DFT results

[DFT-PBE] V2CaBaO6 (P-6m2) (remark: doubtful): mean density of states in a window of roughly ±0.2 eV centred on EF = 0.470 states/eV per atom, spin polarisation in the vicinity of the Fermi level = 78.05 %